Calculated properties

reactant complex of the gas-phase ligand exchange SiH2(CH3)(N(CH3)2) + BH3 → SiH3N(CH3)2 + BH2CH3, singlet spin state by ωB97X-D3(BJ) -> length of the Si–C bond that is cleaved in the reaction 1.85 Å, Mayer bond index of the Si-C bond that the reaction cleaves 1.15, length of the B–H bond that is cleaved in the reaction 1.22 Å, Mayer bond index of the B-H bond that the reaction cleaves 0.94, silicon–hydrogen distance for the bond that the reaction forms 2.75 Å, Si-H Mayer bond order (bond formed by the reaction) 0.00